Computed values

We ran GGA-PBE on ordered In₀.₅Al₀.₅N in #156 (biaxially strained by +0.5% in the (0001) plane) and found that its mean electron effective mass is 0.13 m_e. When CsRbFCl in #123 is calculated with PET-MAD-S 1.6 (machine-learned potential), the lowest optical phonon at the zone centre (negative if imaginary) is -78.69 cm⁻¹. We ran SCAN on SnPbSTe in #31 and found that its hole mass (harmonic mean over directions) is 0.107 m_e. We ran GGA-PBEsol on ordered Mg₀.₂Zn₀.₈S₀.₈Se₀.₂ in #160 (biaxially strained by +1.2% in the (0001) plane) and found that its hole mass (harmonic mean over directions) is 0.416 m_e, its energy relative to the unstrained cell is 2.282 meV/atom and its mean in-plane stress, positive in tension is 1.604 GPa. We ran GGA-PBE on In2GaPAs2 in Cm (remark: doubtful: it includes the strain energy of another functional's geometry) and found that its formation energy is -0.27 eV/atom. When WGe in #187 is calculated with GGA-PBE, the density of states within about 0.2 eV of the Fermi level is 0.295 states/eV per atom and the mean Fermi velocity is 4.824 10⁵ m/s. We ran HSE03 on Cu₂O in #224 (biaxially strained by +2.4% in the (001) plane) and found that its calculated band gap is 1.69 eV. Experimentally, unstrained Cu2O (Pn-3m) has a band gap of 2.2 eV (0 K). When rock-salt HfN in Fm-3m (at 5 GPa) is calculated with revPBE, the density of states within about 0.2 eV of the Fermi level is 0.307 states/eV per atom and the mean Fermi velocity is 10.80 10⁵ m/s. We ran SevenNet-0 (machine-learned potential) on MnFeCo₃Ni₃ in #166 (remark: without LO-TO splitting) and found that its highest zone-center phonon frequency is 256 cm-1. When 2H-LiNbS2 in P63/mmc (-3.6% uniaxial strain along [11-20]) is calculated with GGA-PBEsol, the calculated band gap is 0.69 eV. We ran GLLB-SC on K2NiF4-type Sr₂ZrO₄ ([001] axis strained uniaxially by -2.4%) and found that its calculated band gap is 6.06 eV. When SnSi₅ in #44 (biaxially strained by -2% in the (001) plane) is calculated with PET-OMAD-S (machine-learned potential), the volume is 21.6 Å³/atom. We ran rev-vdW-DF2 on SnSb₂S₂Te₂ in #160 and found that its lattice constant a is 4.161 Å, its lattice constant c is 39.23 Å, its density is 5.773 g/cm³, its mean distance to the nearest neighbour is 2.871 Å, its shortest distance from S to its first shell of neighbours is 2.741 Å and its longest distance from S to its first shell of neighbours is 3.148 Å. When Fe6PdNi in P4/mmm (-4.5% biaxial strain in the (001) plane) is calculated with EAM (force field) (remark: doubtful: it relaxed to a cell whose proportions differ from the given one's by over 8%), the energy relative to the unstrained cell is 20.99 meV/atom and the mean in-plane stress, positive in tension is -5.341 GPa. When SrPbTi2O6 in P4/mmm (on the lattice of SrPbSn2O6) is calculated with GGA-PBE (remark: doubtful), the mean electron effective mass is 0.72 m_e. We ran PBE0@PBE on In2GaBAs4 in I-4 and found that its calculated band gap is 1.69 eV.